Computed values

MoReS4 (Pmmn) | MACE-MPA-0 (machine-learned potential) (remark: doubtful: it includes the strain energy of another functional's geometry) | E_form -0.6 eV per atom
Rb2MnCu2Te4 (C2/m) | GGA-PBEsol | E_form -0.4 eV per atom
RhPt3Zn4 (P4/mmm) | SevenNet-0 (machine-learned potential) | E_form -0.5 eV per atom
NbPd12Al3 (P4/mmm) | vdW-DF-C09 (remark: doubtful: it includes the strain energy of another functional's geometry) | E_form -0.6 eV per atom
La3CrAlS7 (P6_3) | r²SCAN | E_form -2.0 eV per atom
Y3IrO7 (C222_1) | GGA-PBEsol (remark: not the ground state) | E_form -2.8 eV per atom
Ca2MgPAs (Cmc2_1) | r2SCAN+rVV10 | E_form -1.3 eV per atom
Al2Si2S3O3 (P1) | GGA-PBEsol | E_form -1.7 eV per atom